Q: What does r2SCAN give for P at the (10-11)[1-210] symmetric tilt grain boundary of hcp Ru (substituting for Ru 1.9 Å from the boundary plane, one solute atom per 0.66 nm²) (remark: this method missed its lab check)?
A: The solute binding energy relative to a substitutional site in bulk Ru, negative if bound is -0.14 eV.